gas-phase dissociation Rh(hfac)(cod) → Rh(cod) + hfac, cod: 1,5-cyclooctadiene, hfac: hexafluoroacetylacetonato; ωB97M-V//ωB97X-D3(BJ) (remark: not checked against measurements); bond dissociation energy at 0 K: 4.70 eV
amorphous In-Ga-Zn oxide (In:Ga:Zn = 1:3:2), O atom (bonded to 1 In, 1 Ga and 2 Zn at 1.91 to 2.23 Å), defect-free, quenched sample 5; LAK on r²SCAN geometries (remark: such values missed their lab check; a learned potential made the glass); quadrupole coupling C_Q of ¹⁷O: 2.91 MHz
unsupported 6-cation-layer slab model of the rutile (P42/mnm) TiO2 (101) surface, 2×1 cell, with 2 HCl taken up on each face per 50 Å² cell; r²SCAN+rVV10 (remark: not checked against measurements; sensitive to the arrangement of H; the k-mesh can miss a band edge); electron affinity (from the bulk band edge, mean of both faces): 5.82 eV
Al/Rh-terminated RhAl(110) with one Al atom 2.2 Å below the surface replaced by Cu; BEEF-vdW on rescaled rev-vdW-DF2 geometries (remark: the same calculation in rev-vdW-DF2 missed its lab check on pure metals; run without spin, though it may be magnetic); substitution energy (Cu taken from solid Cu, Al returned to solid Al): 1.94 eV; segregation energy (from the like site 4.3 Å deep, negative if this site is favored): 0.20 eV
InP (space group F-43m) doped with Bi to 1.2×10²¹ cm⁻³ (6.25% substitution of P), periodic array of neutral dopants, at the undoped r2SCAN+rVV10 lattice, no spin-orbit coupling; DFT (r2SCAN) (remark: not checked against measurements); shift of the valence band edge on doping (aligned at the host's cores): 0.191 eV; spectral weight kept by the valence band edge: 86 %; share of the valence band edge on Bi: 14 %; shift of the conduction band edge on doping (aligned at the host's cores): 0.026 eV; spectral weight kept by the conduction band edge: 94 %; share of the conduction band edge on Bi: 1.6 %
elemental silicon, C–Sb complex (C_i–Sb_Si), charge 0, Cs symmetry, local vibrational mode: the highest of 3; PBEsol at r²SCAN's lattice; harmonic wavenumber (64-site cell, one k-point): 1023 cm-1
amorphous SiO2 with 4.1 OH per nm², reaction [C2H3O2]* + Ru(tmm)(CO)3 → [C2H3O2]Ru(tmm)(CO)2* + CO (Ru(tmm)(CO)3 = tricarbonyl(trimethylenemethane)ruthenium) at a full inhibitor layer of acetic acid (bound by AcOH + OH* → C2H3O2* + H2O; 3.4 per nm²), less one molecule per cell,, 1.45 nm² cell, gas at 10 Pa; transition-state theory on rev-vdW-DF2//r²SCAN+rVV10 (remark: not checked against measurements; an unconfirmed saddle; one patch of a glass that a learned potential made; the slab has a lower form; with estimated vibrations); log10 of the net rate per site in s⁻¹, ignoring competing reactions (150 °C): -17.7; log10 of the net rate per site in s⁻¹, ignoring competing reactions (250 °C): -14.5; log10 of the net rate per site in s⁻¹, ignoring competing reactions (350 °C): -12.4
GaMe3 adsorbed on W(110), with half a layer of O in threefold hollows (2×1), coverage 0.88 per nm², intact; r²SCAN+rVV10 (remark: at best metastable, as a reacted form is lower in r2SCAN+rVV10); shortest bond from adsorbate Ga to surface O: 2.26 Å; largest change in Ga-C bond length on adsorption: 0.023 Å
gas-phase reaction Si3H8 + H2O → SiH(SiH3)2(OH) + H2; transition-state theory on ωB97M-V//PBE0-D3(BJ) (remark: not checked against measurements; the barrier from the reactants' complex may be much higher); log10 of the rate per molecule in s⁻¹ under 100 Pa of the co-reactant (200 °C): -13.7; log10 of the rate per molecule in s⁻¹ under 100 Pa of the co-reactant (300 °C): -10.8; log10 of the rate per molecule in s⁻¹ under 100 Pa of the co-reactant (400 °C): -8.8
α-aluminum(III) oxide [#167], vacancy–N complex (V_O–N_O), in the lowest form on its migration path; DD-r²SCAN (remark: a rival form or path lies close; not checked against measurements); relaxation volume (charge -1, Fermi level at the valence band top): 1.8 Å³; relaxation volume (charge -1, Fermi level at the conduction band bottom): -6.3 Å³
gaseous SiH3(OCH2CF3), name: (2,2,2-trifluoroethoxy)silane; ωB97M-V without VV10//ωB97X-D3(BJ); dipole moment: 1.80 D
the reaction Al(CH3CH(CH2)CH3)2F* → Al(CH3CH(CH2)CH3)F* + CH3CH(CH2)CH3* on Al/Ni-terminated NiAl(110); harmonic transition-state theory on RPBE//rev-vdW-DF2; log10 of the forward rate constant in s⁻¹ (200 °C): 9.4; log10 of the forward rate constant in s⁻¹ (300 °C): 9.9; log10 of the forward rate constant in s⁻¹ (400 °C): 10.3; log10 of the backward rate constant in s⁻¹ (300 °C, per site at unit coverages): 10.1; log10 of the reaction probability per collision from the gas (300 °C): -7.6